Calculated properties

yttrium monosilicide (YSi) (space group Cmcm), randomly distributed Si vacancies, 12% of Si sites or 6.2 defects per 100 total sites, initial magnetic moments parallel by LDA on PBEsol geometries (remark: relaxed without spin) => density of states at the Fermi level 0.71 states/(eV atom)
molybdenum disilicide (MoSi2) (space group I4/mmm), unsupported (101) film with a thickness of 1.19 nm, made, 12 atomic layers thick, terminated on each side by Si 0.99 Å above the next Mo plane before relaxation, ordered top-side F adsorption at 7.4×10¹⁴ atoms/cm² by r²SCAN => density of states at the Fermi level (per atom of the conductor) 0.246 states/(eV atom)
tantalum nitride (TaN) (space group Fm-3m), isolated [111] nanowire with a diameter of 0.42 nm, made, 10 atoms/cell, cell formula Ta5N5 by PBEsol + non-self-consistent spin-orbit coupling on rescaled r2SCAN geometries => density of states at the Fermi level (broadened, with the Fermi level inside its gap) 0.0013 states/(eV atom)
ruthenium aluminide (RuAl) (space group Pm-3m), randomly distributed substitutional Sb on Al sites, concentration 50% on the aluminum sublattice, 25.0 per 100 sites overall by LDA on PBEsol geometries => density of states at the Fermi level 0.18 states/(eV atom)
titanium nitride (TiN) (space group Fm-3m), randomly distributed substitutional W on Ti sites, concentration 24% on the titanium sublattice, 12.0 per 100 sites overall by PBEsol => density of states at the Fermi level 0.39 states/(eV atom)
palladium monosilicide (PdSi) (space group Pnma), isolated [100] nanowire with a diameter of 0.97 nm, made, 28 atoms/cell, cell formula Pd14Si14 by RPBE on rescaled r2SCAN geometries (remark: partly reconstructed from the ideal cut) => density of states at the Fermi level 0.249 states/(eV atom)
WC (space group P-6m2), free-standing 1.49 nm diameter [10-10] nanowire, 84 atoms per repeat, as W42C42 by PBEsol on rescaled r2SCAN geometries (remark: functionals differ widely on its moments) => density of states at the Fermi level 0.456 states/(eV atom)
Au (space group Fm-3m), free-standing 1.19 nm thick (111) film, 5 atomic layers, with 6.8 N atoms/nm² adsorbed in an ordered layer on the top face by RPBE on rescaled r2SCAN geometries => density of states at the Fermi level (per atom of the conductor) 0.382 states/(eV atom)
TaP (space group I41md), free-standing 0.57 nm thick (001) film, 4 atomic layers, unlike faces with the top one Ta-terminated, with 9 N atoms/nm² adsorbed in an ordered layer on the top face by PBEsol on rescaled r2SCAN geometries => density of states at the Fermi level (per atom of the conductor) 0.890 states/(eV atom)
IrAl3 (space group P6_3/mmc), isolated [2-1-10] nanowire with a diameter of 0.6 nm, made, 8 atoms/cell, cell formula Al6Ir2 by PBEsol on rescaled r2SCAN geometries => density of states at the Fermi level 0.314 states/(eV atom)
trichromium silicide (Cr3Si) (space group Pm-3n), randomly distributed Cr vacancies, 8% of Cr sites or 6.2 defects per 100 total sites, initial magnetic moments parallel by LDA on PBEsol geometries (remark: from only one cell) => density of states at the Fermi level 0.78 states/(eV atom)
Al3Ni5 (space group Cmmm), randomly distributed substitutional Ni on Al sites, 17% of Al sites or 6.2 defects per 100 total sites, initial magnetic moments parallel by LDA on PBEsol geometries => density of states at the Fermi level 0.50 states/(eV atom)
nickel monosilicide (NiSi) (space group Pnma), randomly distributed substitutional Ti on Ni sites, concentration 24% on the nickel sublattice, 12.0 per 100 sites overall by LDA on PBEsol geometries (remark: the lattice partly rebuilt itself on relaxing; a cell changed shape, which a film might not allow) => density of states at the Fermi level 0.46 states/(eV atom)
HfAl3 (space group I4/mmm), unsupported (101) film with a thickness of 0.81 nm, made, D0_22, 9-layer slab, both surfaces Al-terminated, cleavage plane 0.90 Å above the next Al plane by r²SCAN (remark: partly reconstructed from the ideal cut) => density of states at the Fermi level 0.205 states/(eV atom)
titanium disilicide (TiSi2) (space group Fddd), unsupported (111) film with a thickness of 0.87 nm, made, axes labelled so that a is shortest and c longest, 14-layer slab, both surfaces Si-terminated, cut plane 0.28 Å above the next Si layer, 4.4 Cl atoms/nm² in an ordered overlayer on the upper surface by RPBE on rescaled r2SCAN geometries => density of states at the Fermi level (per atom of the conductor) 0.469 states/(eV atom)
AlIr (space group Pm-3m), randomly distributed substitutional W on Ir sites, concentration 12% on the iridium sublattice, 6.1 per 100 sites overall by r2SCAN on PBEsol geometries => density of states at the Fermi level 0.23 states/(eV atom)